## TaMo₂C₂ (P4/mbm)
PET-MAD-S 1.6 (machine-learned potential) results
E_f: 0.09 eV atom⁻¹

## ordered ScTe₂.₅S₀.₅ (Cm)
r2SCAN+D3(BJ) results
E_f: -0.87 eV atom⁻¹

## Sr2Pb4Te3Se3 (C2/m)
BLYP results
remark: doubtful: it includes the strain energy of another functional's geometry
E_f: -0.98 eV atom⁻¹

## V3Ga2 (P4/mbm)
PBEsol results
E_f: -0.15 eV atom⁻¹

## Sr₃Zn₂Sn₄ (C2/m)
PBEsol results
E_f: -0.55 eV atom⁻¹

## ScSbS₃ (P2₁/m)
PET-OMat-S+D3(BJ) (machine-learned potential) results
E_f: -1.19 eV atom⁻¹

## Cr₈Rh (I4/mmm)
r2SCAN results
remark: doubtful: a missing or small moment may come from starting with too little spin, or none
E_f: 0.29 eV atom⁻¹

## ScCu2Al (Fm-3m)
r2SCAN results
E_f: -0.44 eV atom⁻¹

## Au₃Cu₂ (Immm)
r2SCAN results
E_f: -0.05 eV atom⁻¹

## Sc₃Pd₂ (P4/mmm)
N12 results
remark: doubtful: it includes the strain energy of another functional's geometry
E_f: -0.62 eV atom⁻¹

## Co₃Cu₄ (R3)
r2SCAN results
remark: doubtful: it includes the strain energy of another functional's geometry
E_f: 0.14 eV atom⁻¹

## ScPd₄Au₅ (P-1)
N12 results
remark: doubtful: it includes the strain energy of another functional's geometry
E_f: -0.37 eV atom⁻¹

## Na₃Tl₂Br₅ (C2/m)
r2SCAN results
E_f: -1.54 eV atom⁻¹

## ZrMoGe (Pnma)
PBEsol results
E_f: -0.66 eV atom⁻¹

## Ba₃Au₃Ag₂ (Cmcm)
HSE06 results
remark: doubtful: it includes the strain energy of another functional's geometry
E_f: -0.55 eV atom⁻¹

## Zr3PtPd2Al3 (P-62m)
PBEsol results
E_f: -0.86 eV atom⁻¹

## Cs₂CuBrCl₆ (I4/mmm)
PET-OMAD-S (machine-learned potential) results
E_f: -1.10 eV atom⁻¹

## ordered Hf₀.₅Zr₁.₅C (P-3m1)
vdW-DF-cx results
remark: doubtful: it includes the strain energy of another functional's geometry
E_f: -0.68 eV atom⁻¹

## In₄Cu₄Bi₃Sb (P-43m)
r2SCAN results
E_f: 0.07 eV atom⁻¹

## SrAu₂Cu (R-3m)
PET-OMat-S (machine-learned potential) results
E_f: -0.48 eV atom⁻¹

## Ir₃Rh₃Al₈ (Pm)
r2SCAN results
E_f: -0.95 eV atom⁻¹

## Ag₅In₄ (P-1)
r2SCAN results
E_f: 0.00 eV atom⁻¹

## V₃Cr₅ (Im-3m)
AM05 results
remark: doubtful: it includes the strain energy of another functional's geometry
E_f: -0.08 eV atom⁻¹

## Li₄BaBi₂ (R-3m)
PBEsol results
E_f: -0.71 eV atom⁻¹

## As4S3Te3 (Cm)
r2SCAN+D3(BJ) results
remark: doubtful: it includes the strain energy of another functional's geometry
E_f: -0.03 eV atom⁻¹

## KRh₂P₂ (I4/mmm)
r2SCAN+D3(BJ)-ATM results
E_f: -0.85 eV atom⁻¹

## Rb₂Cu₂ZrS₄ (C2/m)
r2SCAN+rVV10 results
E_f: -1.35 eV atom⁻¹

## AlGaBi₂O₈ (Immm)
WC results
remark: doubtful: it includes the strain energy of another functional's geometry
E_f: -1.50 eV atom⁻¹

## NbIr₂Cu (I4/mmm)
HSE06 results
remark: doubtful: it includes the strain energy of another functional's geometry
E_f: -0.48 eV atom⁻¹

## PtCuAl (F-43m)
r2SCAN results
E_f: -0.47 eV atom⁻¹

## Nb₂TiVO₈ (Cmmm)
HSE06 results
remark: doubtful: it includes the strain energy of another functional's geometry
E_f: -2.83 eV atom⁻¹

## La₂WO₆ (P2₁/c)
r2SCAN results
E_f: -3.21 eV atom⁻¹
experiment: La2WO6 (phase not stated): formation enthalpy = -2807 kJ/mol